r2SCAN+rVV10 run on trigonal CoOsBaO6 [P312] finished: max. atomic spin moment ms = 0.533 Bohr magnetons
LAK run on triclinic Zn5HgS4Se2 [P1], neutral sulfur-on-selenium antisite (SSe) (next to 4 Zn), 24-site supercell, all Δμ = 0 relative to the elemental phases (remark: doubtful: it includes the strain energy of another functional's geometry) finished: E_form = -0.5 eV
DFT (r2SCAN) run on tetragonal SrTe2(100) surface [I4/mcm], 10.4 Å slab finished: surface formation energy = 0.4 J/m2
HSE03 run on tetragonal Zn4ScLa3(110) surface [P4/mmm], 7.4 Å slab (remark: doubtful) finished: DOS near EF (about ±0.2 eV) = 0.841 states/eV per atom